compound  space group  system  theory  magnetic moment [μB per atom]  expt.
tetragonal EuHfKNbO6  P4/nmm  -  PBEsol  0.68  -
Cr3Hf2ZrN6  Amm2  +1.5% shear strain between [010] and [100]  PBEsol  0.64  -
Ba3VIr2O9  P63/mmc  -  PBE+U  0.07  -
hexagonal MgMn6Sn6  P6/mmm  (0001) plane strained biaxially by +2%  PBEsol  1.02  -
rhombohedral B4Cr3LaO12  R32  -  PBE+U  0.45  -
orthorhombic LiNiO2  Fddd  -  PBEsol  0.00  -
spinel CdCr2S4  Fd-3m  FM ordering  PBEsol+U  0.86  CdCr2S4 (spinel, Fd-3m): saturation moment per atom 0.843 μB
RuFeNiAl  F-43m  -  LDA  0.97  -